rock-salt yttrium antimonide / r2SCAN / mass density 5.85 g/cc / energy relative to the most stable decomposition products -307 meV per atom / cohesion energy 4.73 eV per atom / total DOS at the Fermi energy 0.108 per eV per atom; vs measured: density = 5.97 g/cm³ (cubic), cohesive energy = 911 kJ/mol (heats of formation)
beta-bismuth trifluoride / derived from G₀W₀@HSE06 / band gap increase from HSE06 to G0W0 1.58 eV
CaB₂S₄ (space group I4̄, No. 82) / PBE0 / ΔE_f -1.0 eV per atom
Y₃Au₄In₅ (space group P4̄3m, No. 215) / r2SCAN / total magnetic moment per atom 0.0 Bohr magnetons per atom
ZnSi₂S₅ (space group C222, No. 21) / r2SCAN / calculated band-gap energy 2.9 eV
Mn₆RuOs (space group R3̄m, No. 166) / r2SCAN / mass density 9.21 g/cc / cohesion energy 4.30 eV per atom / total DOS at the Fermi energy 0.59 per eV per atom
MnV2F6 (space group P42/mnm) / PBE / total magnetic moment per atom 0.1 Bohr magnetons per atom
Eu₇O₇Br₄ (space group R3m, No. 160) / PBE / total magnetic moment per atom 1.8 Bohr magnetons per atom